At the r2SCAN level, a (100) slab of Cu2GeTe2S in Imm2 shows a work function of 5.2 eV.
According to r2SCAN, the (21-30) surface of Re3Pt4 in P63/m has a work function of 4.8 eV.
According to r2SCAN+rVV10, a (001) slab of BaLu4Sn4Se in Pmmn has a work function of 1.6 eV.
At the r2SCAN level, a (101) slab of L10 TaIr shows a work function of 4.4 eV.